Within PBE0-D3(BJ)//ωB97X-D3(BJ), the gas-phase protolysis In(CH3)3 + HBr → In(CH3)2Br + CH4 (remark: the same calculation in ωB97M-V missed its lab check on activation energies) is found to have a H(TS) − H(separated reactants) at 298 K on the singlet (S = 0) surface of -7.3 kJ mol⁻¹. the O-atom transfer IrCl(CO)$_2$(g) + N$_2$O(g) → IrOCl(CO)$_2$(g) + N$_2$(g) was studied in PW6B95-D3(BJ)//ωB97X-D3(BJ) (remark: the same calculation in ωB97M-V missed its lab check on activation energies; part of the path wasn't followed, so the barrier may be higher; strong spin-orbit coupling is left out; a far lower saddle may exist), where its H(TS) − H(separated reactants) at 298 K on the singlet (S = 0) surface equals 97.1 kJ mol⁻¹. the bimolecular gas-phase addition step HBr + OsO$_4$ → OsO$_3$(OH)Br was studied in CCSD(T)//ωB97X-D3(BJ) (remark: not checked against measurements; its basis overbinds saddles with such heavy atoms, so the barrier is probably too low), where its H(TS) − H(separated reactants) at 298 K on the singlet (S = 0) surface equals 80.9 kJ mol⁻¹. the gas-phase formation of MoF$_4$ and HCl from MoClF$_3$ and HF by protonolysis was studied in r²SCAN-D4//ωB97X-D3(BJ) (remark: the same calculation in ωB97M-V missed its lab check on activation energies), where its TS enthalpy relative to isolated reactants (triplet surface, T = 298 K) equals 21.4 kJ mol⁻¹. Within r²SCAN-D4//ωB97X-D3(BJ), the ligand-exchange pathway from AlH(CH$_3$)$_2$ + SiH(CH$_3$)$_3$ to AlH$_2$(CH$_3$) + Si(CH$_3$)$_4$ in the gas phase (remark: not checked against measurements) is found to have a H(TS) − H(separated reactants) at 298 K on the singlet (S = 0) surface of 76.7 kJ mol⁻¹. the gas-phase oxidative addition Rh(MeC(NMe)2)(CO) + CH$_3$CH$_2$I → Rh(MeC(NMe)2)(C$_2$H$_5$)I(CO) (Me-amd: N,N'-dimethylacetamidinate) was studied in ωB97M-V//ωB97X-D3(BJ) (remark: this method missed its lab check on activation energies; backside and radical paths weren't searched), where its H(TS) − H(separated reactants) at 298 K on the singlet (S = 0) surface equals -34.8 kJ mol⁻¹. Within PW6B95-D3(BJ)//ωB97X-D3(BJ), the gas-phase protonolysis Rh(hfac)(CO)$_2$ + HCOOH → Rh(HCOO)(CO)$_2$ + Hhfac (Hhfac: hexafluoroacetylacetone (enol), hfac: hexafluoroacetylacetonate) (remark: the same calculation in ωB97M-V missed its lab check on activation energies; the saddle lies below the separated products; part of the path wasn't followed, so the barrier may be higher) is found to have a H(TS) − H(separated reactants) at 298 K on the singlet (S = 0) surface of 21.2 kJ mol⁻¹. the gas-phase abstraction Sc(Me-amd)Cp2 + CH3 → Sc(CH3NC(CH2)NCH3)Cp2 + CH4 (Me-amd: N,N'-dimethylacetamidinate) was studied in PW6B95-D3(BJ)//ωB97X-D3(BJ) (remark: the same calculation in ωB97M-V missed its lab check on activation energies), where its enthalpy of the doublet transition state relative to the separated reactants at 298 K equals 28.8 kJ mol⁻¹. Within r²SCAN-D4//ωB97X-D3(BJ), the gas-phase addition MoO$_2$(acac)2 + HI → MoO(acac)2(OH)I (acac: acetylacetonate) (remark: not checked against measurements) is found to have a H(TS) − H(separated reactants) at 298 K on the singlet (S = 0) surface of 31.8 kJ mol⁻¹. Within r²SCAN-D4//ωB97X-D3(BJ), the homogeneous gas reaction in which IrH(PF$_3$)$_3$ oxidatively adds CH$_4$ to afford IrH$_2$(CH$_3$)(PF$_3$)$_3$ (remark: the same calculation in ωB97M-V missed its lab check on activation energies) is found to have a H(TS) − H(separated reactants) at 298 K on the singlet (S = 0) surface of 45.4 kJ mol⁻¹. Within ωB97M-V//ωB97X-D3(BJ), the gas-phase ligand exchange WBr5 + GeH4 → WHBr4 + GeH3Br (remark: not checked against measurements; strong spin-orbit coupling is left out) is found to have an enthalpy of the doublet transition state relative to the separated reactants at 298 K of 58.6 kJ mol⁻¹. Ir(acac)(CO)$_2$(g) + HBr(g) → IrBr(CO)$_2$(g) + Hacac(g) (Hacac: acetylacetone (enol), acac: acetylacetonate) was studied in ωB97M-V//ωB97X-D3(BJ) (remark: this method missed its lab check on activation energies; the saddle lies below the separated products), where its H(TS) − H(separated reactants) at 298 K on the singlet (S = 0) surface equals 55.7 kJ mol⁻¹. the gas-phase protolysis TaCl4I + HI → TaCl3I2 + HCl was studied in r²SCAN-D4//ωB97X-D3(BJ) (remark: the same calculation in ωB97M-V missed its lab check on activation energies), where its H(TS) − H(separated reactants) at 298 K on the singlet (S = 0) surface equals 16.0 kJ mol⁻¹. the gas-phase reaction HfCp2Cl2 + Si(NH2)4 → Hf(NH2)CpCl2 + Si(NH2)3(cyclo[CHCHCHCHCH]) (second reactant: a molecular model of an amino group; surface modeled: silicon nitride) was studied in ωB97M-V//ωB97X-D3(BJ) (remark: not checked against measurements; the saddle lies below the separated products; another of the model's groups binds in the highest saddle, which may lie too low), where its H(TS) − H(separated reactants) at 298 K on the singlet (S = 0) surface equals 110.6 kJ mol⁻¹. Within PW6B95-D3(BJ)//ωB97X-D3(BJ), the gas-phase abstraction Ru(cymene)(tmm) + F → Ru(cyclo[C(CH(CH3)2)CHCHC(CH2)CHCH])(tmm) + HF (cymene: p-cymene, tmm: trimethylenemethane) (remark: the same calculation in ωB97M-V missed its lab check on activation energies) is found to have an enthalpy of the doublet transition state relative to the separated reactants at 298 K of -166.3 kJ mol⁻¹. Within PW6B95-D3(BJ)//ωB97X-D3(BJ), the gas-phase formation of GeH(OH)$_3$ and H$_2$ from GeH$_2$(OH)$_2$ and H$_2$O by protonolysis (remark: the same calculation in ωB97M-V missed its lab check on activation energies) is found to have a H(TS) − H(separated reactants) at 298 K on the singlet (S = 0) surface of 147.8 kJ mol⁻¹.